According to HSE06 on r2SCAN geometries, an O atom (bonded to 1 In and 3 Ga at 1.88 to 2.40 Å) in amorphous In-Ga-Zn-O (In:Ga:Zn = 2:3:1) (undefected host, quenched structure no. 3) (remark: such values missed their lab check; a learned potential made the glass) has a ¹⁷O QCC (C_Q) of 3.32 MHz.